Ta2WGe3Si3 (space group No. 5), (001)-oriented surface, t_film = 6.6 Å by optB88-vdW → electronic DOS in a window of about ±0.2 eV centered on the Fermi energy 0.699 states/eV per atom
LaIrIn4 (space group No. 51), (001)-oriented surface, t_film = 22.3 Å by PBEsol → electronic DOS in a window of about ±0.2 eV centered on the Fermi energy 0.331 states/eV per atom
CaMgAu2 (space group No. 123) by PBEsol → electronic DOS in a window of about ±0.2 eV centered on the Fermi energy 0.417 states/eV per atom, average band velocity magnitude at E_F 7.813 10⁵ m/s, G_Hill 29.51 GPa, modulus of elasticity (Hill average) 77.95 GPa, C11 92.65 GPa, C12 59.14 GPa
La4Pd2Ag5 (space group No. 10), (100)-oriented surface, t_film = 14.8 Å by r2SCAN+SOC → electronic DOS in a window of about ±0.2 eV centered on the Fermi energy 0.773 states/eV per atom
TiCoAl4 (space group No. 38), (010)-oriented surface, t_film = 5.9 Å by HSE06 → electronic DOS in a window of about ±0.2 eV centered on the Fermi energy 0.465 states/eV per atom
PdAgZn2 (space group No. 123), (110)-oriented surface, t_film = 4.0 Å by r2SCAN (remark: doubtful) → electronic DOS in a window of about ±0.2 eV centered on the Fermi energy 0.353 states/eV per atom
Lu2PbCl2 (space group No. 166), nanosheet, 1-layer by rVV10 → electronic DOS in a window of about ±0.2 eV centered on the Fermi energy 0.247 states/eV per atom
CaIr2O6 (space group No. 162), (11-20)-oriented surface, t_film = 10.5 Å by PBEsol → electronic DOS in a window of about ±0.2 eV centered on the Fermi energy 0.547 states/eV per atom, spin polarization around the Fermi energy 27.51 %, highest spin moment of any atom 0.590 μB
SrRuGa (space group No. 129), (101)-oriented surface, t_film = 15.1 Å by PBEsol → electronic DOS in a window of about ±0.2 eV centered on the Fermi energy 0.607 states/eV per atom
Hf2ZrTiN4 (space group No. 156) by PBEsol → electronic DOS in a window of about ±0.2 eV centered on the Fermi energy 0.281 states/eV per atom, G_Hill 159.8 GPa, modulus of elasticity (Hill average) 401.2 GPa, C11 529.6 GPa, C12 151.4 GPa, C13 130.3 GPa
Sc3Pd2Zn (space group No. 123) by HSE06 → electronic DOS in a window of about ±0.2 eV centered on the Fermi energy 0.433 states/eV per atom
Hf2CoSi2 (space group No. 12) by HSE06 → electronic DOS in a window of about ±0.2 eV centered on the Fermi energy 0.430 states/eV per atom